Calculated properties

We ran HISS on B on Al's site next to a vacancy of N in wurtzite AlN [P63mc] (net spin 1 μB at charge 0 and 0 μB at charge -1) (remark: a lower electronic state was found; such values missed their lab check) and found that its Franck-Condon photoionization energy for electron release from charge -1 is 3.24 eV and its vertical emission energy for radiative hole capture at charge state -1 is 3.38 eV.

We ran DD-r²SCAN on interstitial N (N_{i}) in ordered Hf0.5Zr0.5O2 [#7] (total magnetic moment 1 μB for q = +4 and 0 μB for q = +3, metastable configuration at q = +3) (remark: one charge is never the lowest (negative U); an unsure charge correction; the host also self-traps holes; such values missed their lab check) and found that its Franck-Condon photoionization energy for hole release from charge +4 is 2.99 eV.